Computed values

Formula & Symmetry & System & Theory & Remark & Result \\
\hline
orthorhombic PtNiSi$_2$ & Pmn2$_1$ & - & PBEsol & doubtful: it includes the strain energy of another functional's geometry & formation energy -0.65 eV/atom \\
BSb & - & sheet, two layers, turned 180°, Sb over Sb & rev-vdW-DF2 & doubtful & spacing of the two layers' centres 3.947 Å \\